With PET-MAD-S 1.6 (machine-learned potential), we obtain for RbPCl6 (space group C2/m) a formation energy of -1.10 eV/atom.